We ran PBE+D3(BJ) on triclinic Cu2ZnSnS3Se [P1] (P1 ordered phase, 42% dissimilar pairs) (remark: doubtful: it includes the strain energy of another functional's geometry) and found that its energy per atom referenced to the P1-ordered phase with 50% unlike pairs is 0.908 meV atom⁻¹.

When triclinic Hf3ZrO8 [P-1] (P-1 ordered phase, 41% dissimilar pairs) is calculated with PBEsol, the energy per atom referenced to the P1-ordered phase with 50% unlike pairs is 0.061 meV atom⁻¹.